Calculated properties

optB88-vdW//rev-vdW-DF2 gives the reaction ZrF* + H* → Zr* + HF* on Si-terminated ZrSi2(021) (axes c < a < b) (remark: the same calculation in rev-vdW-DF2 missed its lab check; the saddle is only one stage's, and another may be higher; DFT didn't follow the whole path) a barrier height from the separately adsorbed reactants of 2.66 eV.
rev-vdW-DF2 gives the reaction Ir(C2H4)2(Cp)* + H* → Ir(C2H4)2* + CpH* on Ir(211) precovered with 5.5 H per nm² (supercell area of 1.82 nm²) (remark: this method missed its lab check on clean surfaces' barriers; an adsorbate's ring lies on the surface, and has nearly left its metal; an earlier saddle may be higher) a barrier height from the separately adsorbed reactants of 0.66 eV.
RPBE//rev-vdW-DF2 predicts that the NH<sub>3</sub>* + I* -> NH<sub>2</sub>* + HI* step on the Si-terminated Mo<sub>5</sub>Si<sub>3</sub>(110) slab has a barrier height from the separately adsorbed reactants of 1.97 eV.
r2SCAN+rVV10//rev-vdW-DF2 predicts that the reaction Al(C2H5)2* + CuCl* → Al(C2H5)2Cl* + Cu* on Al/Cu-terminated η2-CuAl(001) (axes b < c < a) (remark: the same calculation in rev-vdW-DF2 missed its lab check; the path's real top is probably higher; only an estimate, as no saddle converged) has a barrier height from the separately adsorbed reactants of 0.72 eV.
optB88-vdW//rev-vdW-DF2 gives the reaction Rh(acac)(CO)2* + O* → Rh(acac)(CO)* + CO2* on Rh(100) (acac: acetylacetonate) (remark: the same calculation in rev-vdW-DF2 missed its lab check) a barrier height from the separately adsorbed reactants of 1.60 eV.
rev-vdW-DF2 gives the surface reaction MoI<sub>4</sub>* + SiI<sub>3</sub>* → MoI<sub>3</sub>* + SiI<sub>4</sub>* on the Si-terminated (10-11) surface of hexagonal MoSi<sub>2</sub> (remark: this method missed its lab check; the surface itself rearranges; an adsorbate has partly split) a barrier height from the separately adsorbed reactants of 1.80 eV.
r2SCAN+rVV10//rev-vdW-DF2 gives the step NH<sub>3</sub>* + F* -> NH<sub>2</sub>* + HF* over Ni/Si-terminated NiSi(010), axes b < a < c (remark: the same calculation in rev-vdW-DF2 missed its lab check) a barrier height from the separately adsorbed reactants of 1.86 eV.
r2SCAN+rVV10//rev-vdW-DF2 predicts that the reaction Ru(C2H5)Cp(CO)2* + H* → RuCp(CO)2* + C2H6* on Ru(10-15) precovered with 11.8 H per nm² (supercell area of 1.69 nm²) (remark: the same calculation in rev-vdW-DF2 missed its lab check on clean surfaces' barriers) has a barrier height from the separately adsorbed reactants of 1.40 eV.
RPBE//rev-vdW-DF2 predicts that the reaction Co(Me-amd)2* + H* → Co(Me-amd)* + HMe-amd* on Co/Si-terminated CoSi2(110) (HMe-amd: N,N'-dimethylacetamidine, Me-amd: N,N'-dimethylacetamidinate) (remark: the saddle is only one stage's, and another may be higher; DFT didn't follow the whole path) has a barrier height from the separately adsorbed reactants of 1.01 eV.
r2SCAN+rVV10//rev-vdW-DF2 predicts that the reaction Al(CH<sub>3</sub>)<sub>2</sub>Cl* + CuI* → Al(CH<sub>3</sub>)<sub>2</sub>ClI* + Cu* on Al/Cu-terminated θ-CuAl<sub>2</sub>(101) (remark: the same calculation in rev-vdW-DF2 missed its lab check; only an estimate, as no saddle converged; further bonds break past the saddle) has a barrier height from the separately adsorbed reactants of 0.76 eV.
optB88-vdW//rev-vdW-DF2 predicts that the step in which adsorbed CH<sub>3</sub>CH and adsorbed O react to give adsorbed CH<sub>3</sub>C and adsorbed OH on Pt(111) (remark: the same calculation in rev-vdW-DF2 missed its lab check; the path may rise further; only an estimate, as no saddle converged) has a barrier height from the separately adsorbed reactants of 1.10 eV.
rev-vdW-DF2 gives the reaction Ta((CH3)3CN)(N(CH3)2)3(NH2)* + H* → Ta((CH3)3CN)(N(CH3)2)2(NH2)* + HN(CH3)2* on N-terminated ε-TaN(10-11) (remark: this method missed its lab check; only an estimate, as no saddle converged; further bonds break past the saddle) a barrier height from the separately adsorbed reactants of 1.98 eV.
r2SCAN+rVV10//rev-vdW-DF2 predicts that the reaction Sc(Me-amd)Cp2* + H* → Sc(Me-amd)(Cp)* + CpH* on Al/Sc-terminated Al3Sc(111) precovered with 6.9 H per nm² (2.03 nm² cell, Me-amd: N,N'-dimethylacetamidinate) (remark: the same calculation in rev-vdW-DF2 missed its lab check on clean surfaces' barriers; the layer rearranges into a higher form than its reference, and a lower one may exist; the search may have missed a lower arrangement of the layer; the barrier may be too low, as DFT didn't follow the whole path; DFT didn't follow the whole path; the saddle is mainly another motion than the bond's breaking) has a barrier height from the separately adsorbed reactants of 1.80 eV.
optB88-vdW//rev-vdW-DF2 gives the reaction MoH2Cp2* + H* → MoH2(Cp)* + CpH* on Mo(110) (remark: the same calculation in rev-vdW-DF2 missed its lab check; an adsorbate's ring lies on the surface, and has nearly left its metal; the saddle is only one stage's, and another may be higher; the barrier may be far too high, as the path may not begin at the reactant's lowest pose; DFT didn't follow the whole path) a barrier height from the separately adsorbed reactants of 1.01 eV.
RPBE//rev-vdW-DF2 gives the reaction Ta(CH3)3Cl2* + Si* → Ta(CH3)3Cl* + SiCl* on Si-terminated TaSi2(10-12) precovered with 11.8 Si per nm² (1.53 nm² cell) (remark: the surface itself rearranges; the saddle has no imaginary mode on a rigid slab; the barrier may be too low, as DFT didn't follow the whole path; DFT didn't follow the whole path) a barrier height from the separately adsorbed reactants of 1.59 eV.
rev-vdW-DF2 predicts that the reaction Hf(N(CH3)2)3(Cp)* + H* → Hf(N(CH3)2)2(Cp)* + HN(CH3)2* on Hf/N-terminated HfN(100) (remark: this method missed its lab check; a lower path, on which other bonds change too, may exist; only an estimate, as no saddle converged) has a barrier height from the separately adsorbed reactants of 2.76 eV.